Simulation summary

* Ge hopping along O-Si⁴⁺-O at a Si(001)/SiO2 interface, model A (around 16: Si-O-Si 140° and 162°): hybrid DFT (HSE06) energy change in the hop 1.11 eV
* Si hop via Si1+–Si1+–O at the (110) Si/SiO2 interface (model A, strain ε = -0.3%, entry 61, d_Si–Si = 2.31 Å, θ_Si–O–Si = 150°): PET-MAD (a learned potential) energy change in the hop -2.26 eV